Simulation summary

Compound  Space group  System  Method  Enthalpy of formation [eV/atom]  experiment
In4NiHo  Cmcm, no. 63  -  DFT-r2SCAN  -0.39  -
BeSi12O24  P1, no. 1  no spin  DFT-r2SCAN  -2.87  -
AlZn2CuS4  I-42m, no. 121  -  DFT-r2SCAN  -0.98  -
Ag6ScF12  R-3  -  r²SCAN+rVV10  -1.90  -
Cd2Hg2MgTe5  I-4m2, no. 119  -  r²SCAN+rVV10  -0.47  -
CuZn2AlSe4  I-42m  -  r²SCAN+rVV10  -0.78  -
Sr2BiRuO6  C2/m  -  r²SCAN+rVV10  -2.09  -
HfNbGe  I4/mmm  -  DFT-PBEsol  -0.68  -
Mg2In2Te2Se3  P-3m1  -  r²SCAN+rVV10  -0.91  -
HfCuGe  Pnma  -  DFT-r2SCAN  -0.55  -
Sc5HfN4  C2/m  -  DFT-r2SCAN  -1.71  -
ZrB  R-3m, no. 166  -  DFT-PBEsol  -0.78  -
VNbO5  Pnma, no. 62  -  DFT-r2SCAN  -2.73  -
ZnHg2Se3  Cc, no. 9  -  r²SCAN+rVV10  -0.42  -
PbAg3P7  P21/m, no. 11  -  DFT-r2SCAN  -0.06  -
Ta3AsTe3  P63/m, no. 176  -  r²SCAN+rVV10  -0.46  -
AuSbS  Pnma  -  r²SCAN+rVV10  0.05  -
Y5Si4  Cmce, no. 64  -  DFT-r2SCAN  -0.83  -
K4ThO4  C2/m  -  r²SCAN+rVV10  -2.28  -
VCu3Te2Se2  Cmm2, no. 35  -  r²SCAN+rVV10  -0.41  -
CdAg2GeTeS3  Cm, no. 8  -  r²SCAN+rVV10  -0.34  -
Mg2AsN3  Cmc21  -  r²SCAN+rVV10  -0.71  -
Ga9As8N  P1, no. 1  -  DFT-r2SCAN  -0.39  -
Al24Ga7NiN32  Cm, no. 8  -  DFT-r2SCAN  -1.33  -
wurtzite InP  P63mc, no. 186  -  HSE06+D3  -0.29  InP (F-43m): formation enthalpy = -88.7 kJ/mol (298 K)
SnTl2As2Se6  P-3, no. 147  -  vdW-DF3-opt2  -0.26  -
W7SbP16O56  P-1, no. 2  -  r²SCAN+U  -2.30  -
AuO  F-43m, no. 216  -  DFT-r2SCAN  0.64  -
BaBS3  P1  -  r²SCAN+rVV10  -1.28  -
AlB2-type CaB2  -  -  DFT-r2SCAN  -0.21  -
AlTi3B4  Pmmm, no. 47  -  r²SCAN+rVV10  -0.92  -
AlGaAg2S4  I-4, no. 82  -  DFT-r2SCAN  -0.77  -